Calculated properties

We ran Boltzmann transport at a constant relaxation time (r²SCAN's bands fitted to HSE06's, with spin-orbit coupling) on zincblende GeSi and found that its maximum n-type power factor at 600 K (τ = 10 fs) is 44.1 μW/(cm K²), its (S²σ)_max for electron doping along the highest-PF axis (CRTA, τ = 10 fs, T = 600 K) is 44.1 μW/(cm K²), its power factor S²σ at optimal hole doping at 600 K for a relaxation time of 10 fs is 33.0 μW/(cm K²), its maximum p-type power factor along the best axis at 600 K (τ = 10 fs) is 33.0 μW/(cm K²), its inertial (conductivity) effective mass at 10²¹ electrons/cm³ and 600 K is 0.37 m0 and its CRTA Seebeck coefficient α at an n-type doping level of 10²¹ cm⁻³ and 600 K is -76 uV/K. We ran Boltzmann transport at a constant relaxation time (r²SCAN's bands fitted to HSE06's, with spin-orbit coupling) on cinnabar-type HgSe (space group P3221) and found that its maximum n-type power factor at 600 K (τ = 10 fs) is 7.9 μW/(cm K²), its (S²σ)_max for electron doping along the highest-PF axis (CRTA, τ = 10 fs, T = 600 K) is 9.5 μW/(cm K²), its power factor S²σ at optimal hole doping at 600 K for a relaxation time of 10 fs is 29.5 μW/(cm K²), its maximum p-type power factor along the best axis at 600 K (τ = 10 fs) is 34.0 μW/(cm K²), its m*_cond (p = 10²¹ cm⁻³, T = 600 K) is 1.26 m0 and its CRTA Seebeck coefficient α at a p-type doping level of 10²¹ cm⁻³ and 600 K is 111.8 uV/K. When ZnCd4Se5 (space group R3m) is calculated with Boltzmann transport at a constant relaxation time (r²SCAN's bands fitted to HSE06's, with spin-orbit coupling), the maximum n-type power factor at 600 K (τ = 10 fs) is 3.7 μW/(cm K²), the (S²σ)_max for electron doping along the highest-PF axis (CRTA, τ = 10 fs, T = 600 K) is 3.7 μW/(cm K²), the power factor S²σ at optimal hole doping at 600 K for a relaxation time of 10 fs is 15.6 μW/(cm K²), the maximum p-type power factor along the best axis at 600 K (τ = 10 fs) is 18.6 μW/(cm K²), the m*_cond (p = 10²¹ cm⁻³, T = 600 K) is 1.24 m0 and the CRTA Seebeck coefficient α at a p-type doping level of 10²¹ cm⁻³ and 600 K is 84.2 uV/K. When Au2InGaO4 (space group P-3m1) (temperature: 600, bands: hse06, doping: 21) is calculated with Boltzmann transport at a constant relaxation time (r²SCAN's bands fitted to HSE06's, with spin-orbit coupling), the maximum n-type power factor at 600 K (τ = 10 fs) is 7.7 μW/(cm K²), the (S²σ)_max for electron doping along the highest-PF axis (CRTA, τ = 10 fs, T = 600 K) is 9.0 μW/(cm K²), the ratio of the maximum n-type power factor along the best axis to the worst-axis power factor at the same carrier concentration and 600 K is 1.3, the CRTA Seebeck coefficient α at a p-type doping level of 10²¹ cm⁻³ and 600 K is 161 uV/K, the m*_cond (p = 10²¹ cm⁻³, T = 600 K) is 0.81 m0 and the Nv*K* at 600 K for a hole density of 10²¹ cm⁻³ is 8.6. We ran Boltzmann transport at a constant relaxation time (r²SCAN's bands fitted to HSE06's, with spin-orbit coupling) on CdMg5S6 (space group C2/m) and found that its maximum n-type power factor at 600 K (τ = 10 fs) is 20.6 μW/(cm K²), its (S²σ)_max for electron doping along the highest-PF axis (CRTA, τ = 10 fs, T = 600 K) is 22.8 μW/(cm K²), its power factor S²σ at optimal hole doping at 600 K for a relaxation time of 10 fs is 52.1 μW/(cm K²), its maximum p-type power factor along the best axis at 600 K (τ = 10 fs) is 64.1 μW/(cm K²), its inertial (conductivity) effective mass at 10²¹ electrons/cm³ and 600 K is 0.47 m0 and its CRTA Seebeck coefficient α at an n-type doping level of 10²¹ cm⁻³ and 600 K is -43 uV/K.